Computed values

RbSeO₂F in P2₁/m; r2SCAN meta-GGA; ω_max(Γ) without LO-TO splitting: 908 1/cm; wavenumber of the most intense Raman band in the 120–400 cm⁻¹ region: 392 1/cm; differential Raman cross-section per unit volume of the most intense peak between 120 and 400 cm⁻¹: 221.8 10⁻⁹ per cm and steradian; differential Raman cross-section per unit volume summed over all non-LO lines between 120 and 400 cm⁻¹: 306.9 10⁻⁹ per cm and steradian; integrated intensity of the strongest Raman peak between 120 and 400 cm⁻¹ relative to the whole spectrum: 43 %